| Compound | System | Functional | Remark | Smallest-magnitude principal value of the ¹⁴N hyperfine tensor [MHz] | ¹⁴N principal hyperfine coupling constant (middle by magnitude) [MHz] | A(¹⁴N) principal value (largest in magnitude) [MHz] | Core-polarization contribution to the ¹⁴N isotropic hyperfine coupling constant [MHz] |
|---|---|---|---|---|---|---|---|
| β-Si3N4 | gold atom occupying a silicon lattice site (Au_Si), charge 0, spin 1/2, about C1 symmetry, nucleus: N with 2 Si at 1.68 to 1.70 Å and 1 Au at 1.95 Å, 3.27 Å from the atom with the most spin | HSE | the ground state is unsure | -1.18 | 1.48 | 15.5 | -3.55 |